Formula  Symmetry  Case  Method  Remark  γ_surf [J m-2]
C6O3N6  P21  (100) surface  r2SCAN+rVV10  -  0.18
alpha-LiAlO2  R-3m  (10-17) surface  DFT-r2SCAN  -  1.25
HfNi4Au  F-43m  (311) surface, no spin  DFT-PBEsol  -  2.51
Pd12PtCu6  R-3  (21-31) surface  DFT-r2SCAN  -  1.68
(221)-oriented Cu3Au-type Cu₃Pd surface  -  -  DFT-r2SCAN  -  1.71
(001)-oriented Y₂BaO₄ surface  Pnma, No. 62  -  r2SCAN+rVV10  -  1.10
Ca2Mg7  R-3m  (11-29) surface  DFT-r2SCAN  -  0.72
(103)-oriented MgAg₂GeSe₄ surface  I-4, No. 82  -  r2SCAN+rVV10  perhaps lowered by a distortion  0.58